Q: What does PBEsol+DMFT give for MgFePO5 in P1?
A: The largest screened d-shell local moment in the paramagnetic phase is 4.703 μB and the maximum short-time (τ = 0) d-shell moment is 4.730 μB.